Simulation summary

crystal, symmetry, system, method, remark, result
tetragonal Ta2Si, "I4/mcm, tetragonal", -, vdW-DF3-opt2, -, density of states within about 0.2 eV of the Fermi energy 0.579 states/eV per atom
tetragonal NbMoN, "P4/nmm, tetragonal", -, vdW-DF3-opt2, -, density of states within about 0.2 eV of the Fermi energy 0.306 states/eV per atom
TiZrMoSi6, P2, -, DFT-LDA, -, density of states within about 0.2 eV of the Fermi energy 0.272 states/eV per atom
LiIn3, I4/mmm, -, GGA-PBEsol, -, density of states within about 0.2 eV of the Fermi energy 0.362 states/eV per atom; mean magnitude of the group velocity on the Fermi surface 11.50 10⁵ m/s
trigonal MoNbCSn, "P-3m1, trigonal", -, rev-vdW-DF2, -, density of states within about 0.2 eV of the Fermi energy 0.574 states/eV per atom
tetragonal TaMoSi2As2, "P4mm, tetragonal", -, MS-PBEl, -, density of states within about 0.2 eV of the Fermi energy 0.364 states/eV per atom
orthorhombic Ti2MoGe2Si4, "C222, orthorhombic", -, HSEsol, -, density of states within about 0.2 eV of the Fermi energy 0.223 states/eV per atom
tetragonal Ru2CuAl3, "P4/mmm, tetragonal", -, HSE06 hybrid DFT, -, density of states within about 0.2 eV of the Fermi energy 0.219 states/eV per atom
cubic TiZr2V, "F-43m, cubic", in the unit cell of TiNb2V, GGA-PBEsol, -, "density of states within about 0.2 eV of the Fermi energy 1.679 states/eV per atom; mean magnitude of the group velocity on the Fermi surface 3.441 10⁵ m/s; direction-averaged ω_p 6.339 eV; product of resistivity and electron mean free path, averaged over directions 5.023 10⁻¹⁶ Ω m²"
monoclinic CuPtAg4, "C2/m, monoclinic", -, GGA-PBEsol, -, density of states within about 0.2 eV of the Fermi energy 0.316 states/eV per atom; Voigt–Reuss–Hill shear modulus 39.24 GPa; aggregate Young's modulus Y (VRH) 108.1 GPa; Poisson's ratio (Hill) 0.378; polycrystalline longitudinal sound velocity 4.026 km/s; transverse sound velocity v_t of the polycrystalline aggregate 1.785 km/s
orthorhombic Sn2Ge5C, "Cmm2, orthorhombic", -, DFT-LDA, -, density of states within about 0.2 eV of the Fermi energy 0.094 states/eV per atom
trigonal CSi3, "P-3m1, trigonal", -, revTPSS, -, density of states within about 0.2 eV of the Fermi energy 0.210 states/eV per atom
tetragonal Ti3Zn2Ga, "P4/mmm, tetragonal", +1.5% (001) biaxial strain, AM05, -, density of states within about 0.2 eV of the Fermi energy 0.958 states/eV per atom; strain energy E_s 2.637 meV atom⁻¹; avg. in-plane stress (+ = tension) 1.672 GPa
rhombohedral ordered Sn0.3Si0.7, "R3m, rhombohedral", in the unit cell of Ge3Si7, GGA-PBEsol, -, density of states within about 0.2 eV of the Fermi energy 0.108 states/eV per atom
orthorhombic NbRuPdCu, "Pmmm, orthorhombic", -, GGA-PBEsol, -, "density of states within about 0.2 eV of the Fermi energy 0.269 states/eV per atom; mean magnitude of the group velocity on the Fermi surface 4.516 10⁵ m/s; Voigt–Reuss–Hill shear modulus 101.1 GPa; aggregate Young's modulus Y (VRH) 265.2 GPa; direction-averaged ω_p 3.497 eV; product of resistivity and electron mean free path, averaged over directions 23.50 10⁻¹⁶ Ω m²"
VNb2CN2, I4/mmm, -, r2SCAN meta-GGA, -, density of states within about 0.2 eV of the Fermi energy 0.497 states/eV per atom
tetragonal Ti2Sn, "I4/mmm, tetragonal", "+2.4% shear, axes [001] and [100]", HSE06 hybrid DFT, -, density of states within about 0.2 eV of the Fermi energy 0.772 states/eV per atom; mean magnitude of the group velocity on the Fermi surface 2.243 10⁵ m/s; strain energy E_s 2.942 meV atom⁻¹; σ_shear 2.206 GPa
rhombohedral Ti2GaC, "R3m, rhombohedral", -, LAK, -, density of states within about 0.2 eV of the Fermi energy 0.279 states/eV per atom; mean magnitude of the group velocity on the Fermi surface 5.020 10⁵ m/s
Hf2WB2, P4/mbm, -, BEEF-vdW, -, density of states within about 0.2 eV of the Fermi energy 0.458 states/eV per atom
trigonal Ca2Ag3, "P-3m1, trigonal", -, r2SCAN+SOC, -, density of states within about 0.2 eV of the Fermi energy 0.491 states/eV per atom
tetragonal Sc3Pt2Mg, "P4/mmm, tetragonal", -, vdW-DF-C09, -, density of states within about 0.2 eV of the Fermi energy 0.702 states/eV per atom
IrPt4Al5, P4/m, -, GGA-PBEsol, doubtful, density of states within about 0.2 eV of the Fermi energy 0.311 states/eV per atom
hexagonal ordered Ta2Ge0.5Si0.5N, "P-6m2, hexagonal", -, HSE06 hybrid DFT, -, density of states within about 0.2 eV of the Fermi energy 0.350 states/eV per atom
tetragonal Nb2Ni, "I4/mcm, tetragonal", +1.6% (100) biaxial strain, LAK, -, density of states within about 0.2 eV of the Fermi energy 1.037 states/eV per atom
Ag2SnSb, Fm-3m, -, GGA-PBEsol, -, density of states within about 0.2 eV of the Fermi energy 0.329 states/eV per atom; mean magnitude of the group velocity on the Fermi surface 11.65 10⁵ m/s
Ta2WMo, P4mm, -, GGA-PBEsol, -, density of states within about 0.2 eV of the Fermi energy 0.599 states/eV per atom; mean magnitude of the group velocity on the Fermi surface 7.177 10⁵ m/s; Voigt–Reuss–Hill shear modulus 107.3 GPa; aggregate Young's modulus Y (VRH) 281.9 GPa; stiffness matrix element C11 423.1 GPa; stiffness matrix element C12 174.0 GPa
orthorhombic RuNiGaSi, "Pmmm, orthorhombic", -, r2SCAN+rVV10, -, density of states within about 0.2 eV of the Fermi energy 0.496 states/eV per atom; mean magnitude of the group velocity on the Fermi surface 4.251 10⁵ m/s
cubic ordered Ba0.5Sr0.5, "Pm-3m, cubic", -, HSE06 hybrid DFT, -, density of states within about 0.2 eV of the Fermi energy 1.319 states/eV per atom; mean magnitude of the group velocity on the Fermi surface 2.701 10⁵ m/s
cubic YWF6, "Fm-3m, cubic", -, r2SCAN+SOC, -, density of states within about 0.2 eV of the Fermi energy 1.117 states/eV per atom
tetragonal ScNbIn, "I4mm, tetragonal", -, HSE06 hybrid DFT, -, density of states within about 0.2 eV of the Fermi energy 0.525 states/eV per atom; mean magnitude of the group velocity on the Fermi surface 3.799 10⁵ m/s
monoclinic CuInAg, "P21/m, monoclinic", in the unit cell of CuInSn, r2SCAN+SOC, -, density of states within about 0.2 eV of the Fermi energy 0.352 states/eV per atom
A15 Cr3Si, -, "(111)-plane biaxial strain: -3%, cell clamped out of plane", OFR2, -, density of states within about 0.2 eV of the Fermi energy 0.615 states/eV per atom; strain energy E_s 44.20 meV atom⁻¹; avg. in-plane stress (+ = tension) -22.91 GPa